First-principles data

Mg$_{2}$Ga$_{4}$Si$_{5}$O$_{18}$ [Cccm, #66] was studied in hybrid DFT (HSE06), where its calculated E$_{g}$ (direct) equals 6.08 eV.
aluminate sodalite Cd$_{4}$Al$_{6}$O$_{12}$Te was studied in hybrid DFT (HSE06), where its calculated E$_{g}$ (direct) equals 3.89 eV and its calculated band gap in the presence of spin-orbit coupling equals 3.72 eV.
Within hybrid DFT (HSE06), Ac6IrO12 [R-3] is found to have a calculated E$_{g}$ (direct) of 2.31 eV.
NaAcS$_{2}$ [I4$_{1}$/amd, #141] was studied in hybrid DFT (HSE06), where its calculated E$_{g}$ (direct) equals 3.75 eV, its calculated band gap in the presence of spin-orbit coupling equals 3.59 eV, its ρ equals 4.68 g/cm3 and its energy relative to competing phases equals -35 meV atom⁻¹.
ordered Ge$_{0.5}$Si$_{0.5}$O$_{2}$ [I$\bar{4}$, #82] was studied in DFT (r2SCAN), where its calculated E$_{g}$ (direct) equals 5.65 eV.
Within hybrid DFT (HSE06), Cs$_{2}$PdAs$_{2}$ [Cmcm, #63] is found to have a calculated E$_{g}$ (direct) of 1.78 eV.
BaTb$_{2}$O$_{4}$ [Pnma, #62] was studied in hybrid DFT (HSE06) (remark: 4f levels left out), where its calculated E$_{g}$ (direct) equals 4.72 eV.
YGaTeO$_{6}$ [P$\bar{3}$1c, #163] was studied in hybrid DFT (HSE06), where its calculated E$_{g}$ (direct) equals 5.38 eV.
Na$_{4}$Sn$_{5}$O$_{12}$ [P$\bar{1}$, #2] was studied in hybrid DFT (HSE06), where its calculated E$_{g}$ (direct) equals 3.26 eV, its ρ equals 4.94 g/cm3 and its energy relative to competing phases equals 69 meV atom⁻¹.
Within hybrid DFT (HSE06), NOCl [P21/c] is found to have a calculated E$_{g}$ (direct) of 2.81 eV.
Measurements on CuIn3Se5 (ordered vacancy compound) find a band gap of 1.21 eV. Within hybrid DFT (HSE06), CuIn$_{3}$Se$_{5}$ [P1, #1] is found to have a calculated E$_{g}$ (direct) of 1.18 eV and a calculated band gap in the presence of spin-orbit coupling of 1.12 eV.
Within hybrid DFT (HSE06), Rb2U3O8(TeO3)2 [P-1] is found to have a calculated E$_{g}$ (direct) of 3.98 eV and a calculated band gap in the presence of spin-orbit coupling of 3.54 eV.
Within hybrid DFT (HSE06), ScIn(BO$_{3}$)$_{2}$ [R$\bar{3}$, #148] is found to have a calculated E$_{g}$ (direct) of 6.29 eV and a calculated band gap in the presence of spin-orbit coupling of 5.98 eV.
Within r2SCAN+U, CaV$_{2}$O(PO$_{4}$)$_{2}$ [Pnma, #62] is found to have a calculated E$_{g}$ (direct) of 0.92 eV.
HfGeTe$_{4}$ [Cmc2$_{1}$, #36] was studied in hybrid DFT (HSE06), where its calculated E$_{g}$ (direct) equals 0.92 eV.
Within hybrid DFT (HSE06), Cu2 Mg1 S1 Si1 Te3 [Cm, #8] is found to have a calculated E$_{g}$ (direct) of 1.75 eV.
Within hybrid DFT (HSE06), Pb$_{3}$WO$_{6}$ [C2/c, #15] is found to have a calculated E$_{g}$ (direct) of 3.54 eV.
Within hybrid DFT (HSE06), Na$_{2}$Zr(OH)$_{6}$ [R3, #146] is found to have a calculated E$_{g}$ (direct) of 6.87 eV and a calculated band gap in the presence of spin-orbit coupling of 6.80 eV.
Within hybrid DFT (HSE06), calcium metavanadate [Pbcn, #60] is found to have a calculated E$_{g}$ (direct) of 3.88 eV.
Within hybrid DFT (HSE06), Sr$_{3}$Ga$_{2}$O$_{6}$ [R3, #146] is found to have a calculated E$_{g}$ (direct) of 4.55 eV.
ordered TeBr$_{0.5}$Cl$_{0.5}$ [C2/m, #12] was studied in hybrid DFT (HSE06), where its calculated E$_{g}$ (direct) equals 1.51 eV.
Ga$_{2}$AlAs$_{3}$ [I$\bar{4}$m2, #119] was studied in hybrid DFT (HSE06), where its calculated E$_{g}$ (direct) equals 1.82 eV.
Within hybrid DFT (HSE06), DyPaO$_{4}$ [P4/mmm, #123] (remark: 4f levels left out) is found to have a calculated E$_{g}$ (direct) of 4.31 eV.
Sr$_{2}$(CN$_{2}$)Cl$_{2}$ [C2/m, #12] was studied in hybrid DFT (HSE06), where its calculated E$_{g}$ (direct) equals 5.91 eV.